Computed values

DFT (r2SCAN) run on HfO₂ (hafnia) (space group P2₁/c, No. 14), baddeleyite form with β = 100° and a < b < c, stretched by the same strain in all directions in the (001) plane, thickness unconstrained finished: length of the most stretched Hf–O bond at 5.7% biaxial strain = 2.433 Å, length of the most stretched Hf–O bond at 6% biaxial strain = 2.502 Å